First-principles data

[DFT-HSE06] Re5Ga (No. 65), +3% biaxial strain in the (100) plane: calculated electronic band gap = 0.0 eV
[DFT-PBEsol] PtAuGa (P63/mmc), on the lattice of PtNiGa: calculated electronic band gap = 0.0 eV
[DFT-HSE06] Cd2SSe (No. 141), -0.75% biaxial strain in the (001) plane: calculated electronic band gap = 0.6 eV
[DFT-r2SCAN] Cs2CaCl2I2 (I4/mmm), +3% uniaxial strain along [100], other dimensions held: calculated electronic band gap = 4.9 eV
[r²SCAN+SOC] SrLaAsS (R3m): calculated electronic band gap = 1.0 eV
[DFT-HSE06] cadmium carbodiimide (No. 122), on the lattice of ZnCN2 (remark: doubtful: a control may not isolate what it is meant to, or may not be quite as described): calculated electronic band gap = 3.8 eV
[mTASK] MgZrN2 (R-3m): calculated electronic band gap = 1.9 eV
[PBEsol+SOC] SnGe4C (I-4m2), +0.75% biaxial strain in the (001) plane: calculated electronic band gap = 0.0 eV